At the r²SCAN level, the copper–germanium anti-site defect pair in Hf2CuGe (P2_1/m, No. 11) (charge: 0) shows a defect formation energy E_form of a closely spaced antisite pair of 0.39 eV.